crystal, space group, case, method, remark, "Al 2p XPS binding energy shift from the pristine host (initial-state approximation, one atom 1.9 Å away from the defect center) [eV]", "Al 2p XPS binding energy shift from the pristine host (initial-state approximation, one atom 2.3 Å away from the defect center) [eV]", "Al 2p XPS binding energy shift from the pristine host (initial-state approximation, one atom 2.4 Å away from the defect center) [eV]", "initial-state Al 2p BE shift vs. pristine bulk (one atom at 3.1 Å from the defect center, lower-valued of 2 distinct environments there) [eV]", "initial-state Al 2p core-level shift (CLS, binding-energy scale) from pristine bulk for one atom in the shell 3.1 Å from the defect center, higher in value of the shell's 2 site classes [eV]"
alpha-Al2O3, R-3c, "Ge on Al's site next to interstitial O, charge -1", r2SCAN, "such values missed their lab check, which had only other elements", -0.06, -0.25, -0.24, -0.08, -0.02